| Crystal | Space group | Case | Theory | Remark | Result |
|---|---|---|---|---|---|
| amorphous Al₂O₃ with 7.2 F/nm² | - | reaction Al* + 3 F* + SiH4(g) → Al vacancy + AlHF2(g) + SiH3F(g) at a top Al atom (originally bonded to 2 O and 2 F), 1.11 nm^2 surface supercell | rev-vdW-DF2//r²SCAN+rVV10 | r2SCAN+rVV10 missed its lab check on which materials etch; one patch of a glass that a learned potential made; the surface is metastable, as it has a lower form | net reaction energy per atom removed 3.18 eV |
| isolated Cu adatom on Ta(110) whose top layer contains Ge at a fraction of 1/4 | - | - | transition-state theory on PBEsol with r²SCAN+rVV10's prefactor | not checked against measurements; the clean slab's structure differs between functionals; the added element's arrangement is assumed; the prefactor is assumed, and may be tenfold off | site-exchange rate per path with a top-layer atom, 25 °C 86000 s⁻¹; site-exchange rate per path with a top-layer atom, 100 °C 2.9e+06 s⁻¹; site-exchange rate per path with a top-layer atom, 250 °C 1.6e+08 s⁻¹; site-exchange rate per path with a top-layer atom, 400 °C 1.5e+09 s⁻¹ |
| Al(acac)(CH3) adsorbed on Al/Ir-terminated IrAl(110) | - | acac: acetylacetonate | rev-vdW-DF2 | - | q_ads (Bader) -0.47 e; work function shift on adsorption at 1 adsorbate per 1.02 nm² -0.71 eV; highest harmonic wavenumber of the adsorbate 3028 cm⁻¹ |
| planar-constrained hexagonal h-GaN with 4.17% of the cations replaced by B | - | in-plane lattice fixed to that of wurtzite (0001) at 0% biaxial strain, one Ga₄₆B₂N₄₈ special quasirandom structure | DFT-r2SCAN | not checked against measurements | a lattice parameter 3.158 angstrom; lattice constant c 5.224 angstrom |
| B4 OZn | - | fluorine-on-oxygen substitution adjacent to a magnesium-on-zinc substitution, charge +1, atom: F with 1 Mg at 1.97 Å and 3 Zn at 2.21 to 2.27 Å, part of the defect | r²SCAN ΔSCF | such values missed their lab check, which had only other elements | F 1s core-level binding energy shift relative to substitutional F on the O site in charge state +1 0.37 eV; initial-state term of ΔEB(F 1s) (reference: F on the O site, defect charge +1) 0.06 eV; final-state contribution to the F 1s core-level shift relative to F on the O site in charge state +1 0.31 eV |
| single interstitial Cu atom in a-Zn₂SiO₄ | - | cell average, taking the minimum-energy configuration from each cell | HSE06 on r²SCAN geometries | not checked against measurements; a learned potential made the glass | (+2/+1) charge transition level above the VBM 2.14 eV |
| the gas-phase protolysis Al(C2H5)3 + HCl → Al(C2H5)2Cl + C2H6 | - | - | CCSD(T)//ωB97X-D3(BJ) | - | ΔrH(298 K) -183.4 kJ mol⁻¹ |
| the gas-phase dissociative electron attachment e⁻ + Pt(CO)3(NH3) → Pt(CO)3⁻ + NH3 | - | - | ωB97M-V//ωB97X-D3(BJ) | not checked against measurements | thermochemical threshold Eth(0 K) -0.92 eV |
| Si₀.₅Ge₀.₅(100)-(2×1), one Cl on each dimer atom, with 3.3 Cl nm⁻² subsequently substituted by F | - | reaction Cl(surface) + HF(g) → F(surface) + HCl(g), 1.23 nm^2 surface supercell | RPBE//r²SCAN+rVV10 | r2SCAN+rVV10 missed its lab check on metals; one random arrangement of the alloy | average ΔE of reaction over the coverage range from zero to the present coverage -0.24 eV; ΔEr averaged over the coverage interval starting at 1.6 nm⁻² and ending at this coverage -0.24 eV |
| InGaZnO₄ quenched into the amorphous state at 3 K ps⁻¹ | - | Zn atom (neighbours O at 1.96, 2.09 and 2.18 Å; H at 1.54 Å; nearest metal Ga at 3.07 Å; 1.54 Å from the defect) at interstitial H (charge -1; as H on metal; nearest metals Zn at 1.5 Å, Ga at 2.5 Å, Ga at 2.7 Å, In at 2.9 Å and Ga at 3.0 Å) | HSE06 ΔSCF on r²SCAN geometries | not checked against measurements; a learned potential made the glass; usually not the lowest form at this charge; includes a lasting rearrangement of the glass; without the cell's charged background, about 0.2 eV higher per unit of positive charge | zinc 2p core-level binding energy minus its mean value in the film without defects -0.01 eV |
| a-InGaO (In:Ga = 1:2) | - | O atom (bonded to 1 In and 3 Ga; 3.57 Å from the defect) at interstitial H (charge -1; as a hydroxyl; nearest metals Ga at 2.3 Å, Ga at 2.5 Å, In at 2.7 Å, Ga at 2.9 Å and In at 3.1 Å) | HSE06 on r²SCAN geometries | such values missed their lab check; a learned potential made the glass; metals trap two of the electrons, and in HSE06 such forms are almost never as stable as charge +1 | ¹⁷O QCC (C_Q) 3.57 MHz |
| otherwise hydrogen-saturated 2×1 silicon (001) surface | - | band of the twist of SiH2 bonded to Cl and Ge (one mode per cell) at the reacting site after the step SiH2Cl2(g) → SiH2Cl* + Cl* (at neighbouring atoms of two dimers in one row (bare Ge and bare Ge)), supercell cross-section 2.4 nm² | r²SCAN+rVV10 | the product may have lower forms | harmonic normal-mode frequency 705 cm⁻¹; vibrational wavenumber in the harmonic approximation with hydrogen exchanged for deuterium 505 cm⁻¹ |
| precursor complex for gas-phase formation of Mo(NH₂)(OH)F₄ by addition of MoOF₄ and NH₃ | - | spin multiplicity 1 | PBE0-D3(BJ)//ωB97X-D3(BJ) | not checked against measurements | H(298 K) − ΣH(free reactants, 298 K) -53.7 kJ mol⁻¹ |
| HfO₂ (monoclinic, (010) orientation) between TiN(001) electrode layers | - | O atom (bonded to 3 Hf at 1.99 to 2.15 Å; 2.6 Å from the defect's centre; 4.1 Å into the monoclinic HfO2(010) from the electrode's outer plane) at interstitial N (2.1 Å into the monoclinic HfO2(010) from the electrode's outer plane) in a stack | PBEsol ΔSCF on r²SCAN geometries | atoms' shifts narrowly missed their lab check; one small model of the interface; the stack has a lower, rebuilt form; includes a wider rearrangement of the stack; atoms move off their sites; the shift's zero is unsure by a few tenths of an eV | BE(O 1s) − mean BE(O 1s in defect-free monoclinic HfO₂(010), 3–5.5 Å from the metal) -0.40 eV; O 1s binding energy shift due to initial-state effects, taking as reference the mean line 3 to 5.5 Å from the metal in the defect-free monoclinic HfO₂(010) film -0.29 eV; final-state binding-energy shift ΔE_final of O 1s w.r.t. the site average in pristine m-HfO₂(010) at a distance of 3 to 5.5 Å from the metal -0.11 eV |
| 3C-CSi | - | bismuth-on-carbon substitution, defect charge +1, concentration 1e20 cm⁻³, carrier-phonon scattering not included | r²SCAN + T-matrix and Boltzmann transport | this method missed its lab check on dopants that give free carriers; the defect's scattering is probably a little low | κ_lat(200 K) 176 W/mK; κ_lat(400 K) 129 W/mK; κ_lat(600 K) 101 W/mK |
| P-substituted 4H-SiC (P63mc, dopant concentration 3.8×10²⁰ cm⁻³, 0.781% of C positions) | - | dopants: neutral and periodic, site: quasi-cubic, neighbors: 4 Si, lattice: undoped r2SCAN, site symmetry: 3m, SOC: off | DFT-r2SCAN | the same calculation in HSE06 missed its lab check; another form is close in energy, and other methods may prefer it; the mass is rough, as the band is strongly mixed | electron optical effective mass 0.409 m₀; unscreened plasma energy ħω_p 1.13 eV |
| gas-phase dissociative ionization e⁻ + SiMe3(nBu) → SiMe2(nBu) + CH3⁺ + 2 e⁻ | - | - | r²SCAN-D4//ωB97X-D3(BJ) | not checked against measurements | thermochemical threshold Eth(0 K) 13.78 eV |
| amorphous Si₃N₄ film surface with NH₂ and NH site densities of 4.3 and 4.3 nm⁻², respectively | - | reaction N-H* + BuCHCH2 → N-(BuCHCH2·H)* (BuCHCH2 = 1-hexene), simulation cell cross-section 1.16 nm² | r²SCAN+rVV10 | this method missed its lab check on barriers; its edge-sharing tetrahedra may be unusually reactive; one patch of a glass that a learned potential made; the slab has a lower form | barrier height measured from the adsorbed state 2.04 eV; energy of the transition state with respect to the separated reactants 1.39 eV |
| gas-phase ion-pair formation e⁻ + SbMe2(SMe) → SbMe2⁺ + SMe⁻ + e⁻ | - | - | B2GP-PLYP-D3(BJ)//ωB97X-D3(BJ) | not checked against measurements | thermochemical threshold Eth(0 K) 8.28 eV |
| WF₆ on hydroxylated m-HfO₂ (1̄11) with 2.3 on-top OH, 2.3 bridging OH and 2.3 co-adsorbed H₂O molecules per nm² | - | molecular adsorption, coverage 0.76 nm⁻² | RPBE-D3//r²SCAN+rVV10 | not checked against measurements; a bond of the surface opens | adsorption energy, negative when adsorption is favourable -1.28 eV |
| reaction IrCl(CO)3(g) + 3/2 SiH2Cl2(g) → IrSi(s) + 1/2 SiCl2(g) + 3 CO(g) + 3 HCl(g) | - | - | rev-vdW-DF2 | this method missed its lab check, putting depositions too far uphill | electronic reaction energy ΔEr 2.69 eV; Gibbs free energy change at 200 °C for gaseous reactants and products each at 1 bar -0.05 eV; Gibbs free energy change at 300 °C for gaseous reactants and products each at 1 bar -0.57 eV; Gibbs free energy change at 400 °C for gaseous reactants and products each at 1 bar -1.09 eV |
| clean TiN(100) surface | - | reaction [C4H9O3P]H* + MoOCl4 → [C4H9O3P]MoOCl3* + HCl at a full inhibitor layer of butylphosphonic acid (bound by BuPO3H2 → PC4H10O3* + ½ H2; 5.6 per nm²), less one molecule per cell,, simulation cell cross-section 1.78 nm² | r²SCAN+rVV10 | - | QTAIM charge of the reacting O atom at the transition state -1.46 e; QTAIM charge of the reacting H atom at the transition state 0.60 e; QTAIM charge of the reacting Mo atom at the transition state 1.82 e; QTAIM charge of the reacting Cl atom at the transition state -0.67 e |
| Ru | P63/mmc | jump of one solute Sn atom into a neighboring Ru vacancy, 2.7 Å jump with fractional vector 1, 1, 0 | RPBE + a wind-force scattering model | the same calculation in r2SCAN missed its lab check; its sign is often wrong in transition metals | electromigration wind-force coefficient K, Z*_wind × ρ, with j parallel to the jump vector (negative = force in the direction of electron flow) 85 micro-ohm cm |
| GaN | P63mc | wurtzite structure, under a constant hydrostatic tension of 2 GPa, in tension along [2-1-10], other stresses relaxed, stress and strain counted from the hydrostatic state | DFT-r2SCAN | - | d(Ga–N) of the most stretched bond at tensile strain ε = 27.5% 2.201 angstrom; d(Ga–N) of the most stretched bond at tensile strain ε = 30% 2.218 angstrom |